Crystal & Symmetry & Case & Theory & Remark & Result \\
\hline
GaAlNP & P3m1 & neutral Al vacancy (next to 3 N), 36-atom cell & r2SCAN0 & doubtful: the k-mesh, or the interpolation on it, may be too coarse & net spin magnetization integrated over the cell 1 μB; largest on-site spin moment 0.149 μB \\
AgSn₂ & No. 225 & neutral Sn monovacancy (VSn), 24-site supercell & GGA-PBE & - & mean outward displacement of first-shell atoms from the defect site -0.009 Å; maximum displacement of a host atom from its unrelaxed position 0.103 Å \\
TlAlF4 & I4/mcm & neutral Tl vacancy, 24-atom cell & HSEsol & doubtful: a missing or small moment may come from starting with too little spin, or none & computed occupied-unoccupied gap 0.000 eV; net spin magnetization integrated over the cell 0.000 μB; largest on-site spin moment 0.000 μB \\
Si₅C₃ & No. 215 & neutral interstitial C (Cᵢ), 32-site supercell & HSE & - & computed largest energy gap near the Fermi level 0.937 eV; computed occupied-unoccupied gap 0.937 eV; net spin magnetization integrated over the cell 2 μB; largest on-site spin moment 0.366 μB \\